Calculated properties

| Formula | Symmetry | System | Method | Remark | Result |
|---|---|---|---|---|---|
| alpha-Al2O3 | R-3c | Ta on Al's site, charge -1, spin 3/2, about C3 symmetry, nucleus: O with 3 Al at 1.81 to 1.99 Å and 1 Ta at 2.16 Å, 2.16 Å from the atom with the most spin, mean of 3 alike | r²SCAN on HSE06 geometries | - | e²qQ/h for ¹⁷O 2.33 MHz; Voronoi spin population of the atom 0.093 electrons |
| baddeleyite-type HfO$_{2}$ | - | N$_{\mathrm{i}}$-Sn$_{\mathrm{Hf}}$, charge 0, spin 1/2, about C1 symmetry, nucleus: O with 1 N at 1.32 Å and 2 Hf at 2.15 to 2.48 Å, part of the defect, 1.32 Å from the atom with the most spin | r²SCAN on HSE06 geometries | - | e²qQ/h for ¹⁷O -9.96 MHz; Voronoi spin population of the atom 0.353 electrons |
| monoclinic ZrO$_{2}$ | P2$_{1}$/c | Nb$_{\mathrm{Zr}}$-Cl$_{\mathrm{O}}$, charge +1, spin 1/2, on the O site with 3 Zr at a mean 2.09 Å, about C1 symmetry, nucleus: O with 1 Nb at 2.12 Å and 3 Zr at 2.18 to 2.43 Å, 2.12 Å from the atom with the most spin | r²SCAN on HSE06 geometries | - | e²qQ/h for ¹⁷O 1.84 MHz; Voronoi spin population of the atom 0.018 electrons |
| HfZrO$_{4}$ | Pc | W$_{\mathrm{Hf}}$-Al$_{\mathrm{Hf}}$, polar orthorhombic phase, Hf and Zr in alternate (001) planes, charge -1, spin 1, about C1 symmetry, nucleus: O with 1 W at 2.09 Å, 2 Zr at 2.14 to 2.29 Å and 1 Hf at 2.25 Å, 2.09 Å from the atom with the most spin | HSE06 hybrid DFT | the sign means little, as η is near 1 | e²qQ/h for ¹⁷O 1.53 MHz; electric field gradient asymmetry parameter 0.93 |